Within PBE, Fe6P2Si (space group P-62m, #189) is found to have a largest atomic moment of 2.27 μB, a magnetisation of 1.08 T, a size of the spin polarisation at Fermi level of 58 % and a lead of parallel spins over the best other order of 19 meV per magnetic atom. Within r2SCAN, BeSnYb (space group P63mc, #186) is found to have a shear modulus of 45 GPa and a Young's modulus of 108 GPa. Within r2SCAN, B4C (space group Cm, #8) is found to have a volume of 7 Å³ per atom. Within HSE06+D3, AgInTe2 (space group I-42d, #122) is found to have a calculated least direct gap of 1.12 eV, a density of 6.14 g/cm³ and an energy above competing phases of -15 meV/atom. Experimentally, it has a smallest direct gap of 1.12 eV (300 K, absorption) and a density of 6.12 g/cm³ (chalcopyrite, X-ray).